Simulation summary

[DFT (PBEsol)] Mo2Rh2Pt5 [C2/m], (100) surface, 4.1 Å film: surface energy per unit area = 2.59 J/m2